[ωB97X-D3(BJ)] exchange reaction HfF₄(g) + SiH₂I₂(g) → HfF₃I(g) + SiH₂FI(g): newly formed Hf–I bond distance in product 1 = 2.67 angstrom, Mayer bond order of the new Hf-I bond in the first product = 1.11, q_Hirshfeld(Hf) in product 1 = 0.89 e, d(Si–F) of the new bond in the second product = 1.60 angstrom, Mayer bond order of the second product's new silicon–fluorine bond = 1.11, Hirshfeld charge at the Si center of the second product = 0.39 e
[LAK on r²SCAN geometries] amorphous Ga-Zn oxide (Ga:Zn = 1:1), O atom (bonded to 2 Ga and 1 Zn; 3.49 Å from the defect) at interstitial H (charge -1; as H on metal; nearest metals Zn at 1.7 Å, Zn at 1.8 Å, Ga at 3.0 Å, Ga at 3.1 Å and Ga at 3.1 Å) (remark: such values missed their lab check; a learned potential made the glass; usually not the lowest form at this charge): C_Q(¹⁷O) = 4.98 MHz